Nb-Fe-Ga compound Nb$_2$FeGa$_3$ (space group P6$_3$/mmc), (10$\bar{1}$0) surface plane, thickness t = 13.1 Å by GGA-PBEsol → net magnetic moment 0.09 μB per atom